Calculated properties

With HSE06 hybrid DFT, we obtain for VAu5 (space group P4/mmm, No. 123) (remark: not the ground state; doubtful) a min. optical phonon freq. at Γ (imag. as negative) of 36.59 cm-1.